Q: What does GGA-PBE give for a neutral barium monovacancy ($\mathrm{V_{Ba}}$) (next to 6 Bi, 9 Pd and 3 Sb) in orthorhombic BaPd$_2$SbBi (Pmm2, No. 25) (30 atoms/cell)?
A: The average outward breathing displacement of the defect's nearest neighbours is -0.009 Å and the largest displacement of a host atom is 0.126 Å.

Task: estimate the revTPSS result for As substituting for Sn in Si2GeSn (P-4m2) (1 in 8).
Answer: substitution energy E$_{sub}$ 0.31 eV

Task: estimate the SevenNet-0 (machine-learned potential) result for the (10$\bar{1}$0) surface of rhombohedral TiMoC$_2$ (R$\bar{3}$m, No. 166) (5.3 Å slab).
Answer: specific surface energy 3.09 J/m^2

Task: estimate the GGA-PBE result for the neutral copper interstitial ($\mathrm{Cu_{i}}$) in monoclinic Ge$_3$Si$_3$N$_8$ (C2, No. 5) (28-site supercell, all Δμ = 0 relative to the elemental phases) (remark: doubtful: it includes the strain energy of another functional's geometry).
Answer: defect formation energy 6.90 eV

Q: What does RPBE give for orthorhombic ScTaNb$_2$Re$_2$ (Imm2, No. 44)?
A: The DOS near E$_F$ (about ±0.4 eV) is 0.542 states/eV per atom.

Q: What does GGA-PBE give for the (100) surface of orthorhombic GeSiO$_4$ (Pmn2$_1$, No. 31) (7.0 Å slab)?
A: The ionization potential (IP) is 6.91 eV.

Task: estimate the PBE+D3 result for Ga substituting for Zn in MgZnCl4 (C2/m) (25% Ga).
Answer: computed widest DOS gap near the Fermi level E$_F$ 2.428 eV and computed ε(lowest unoccupied) − ε(highest occupied) 0.231 eV

Q: What does LAK give for cubic BaSrCd$_2$ (Fm$\bar{3}$m, No. 225)?
A: The formation enthalpy is -0.35 eV per atom.

Q: What does GGA-PBEsol give for a neutral W vacancy in ZnWO4 (P2/c) (24-atom cell)?
A: The average outward breathing displacement of the defect's nearest neighbours is 0.188 Å and the largest displacement of a host atom is 0.385 Å.

Q: What does PBE0 give for hexagonal InGaSSe (P$\bar{6}$m2, No. 187)?
A: The computed widest DOS gap near the Fermi level E$_F$ is 2.228 eV and the computed ε(lowest unoccupied) − ε(highest occupied) is 2.228 eV.

Task: estimate the SevenNet-0 (machine-learned potential) result for a germanium dopant on an aluminum site ($\mathrm{Ge_{Al}}$) (next to 8 Al and 4 Ga) in orthorhombic GaAl$_3$ (Cmmm, No. 65) (1/24 substitution).
Answer: substitution energy E$_{sub}$ 0.27 eV

Task: estimate the r²SCAN result for a neutral ytterbium monovacancy ($\mathrm{V_{Yb}}$) in orthorhombic YbSi (Cmcm, No. 63) (32 atoms/cell).
Answer: DOS near E$_F$ (about ±0.4 eV) 0.270 states/eV per atom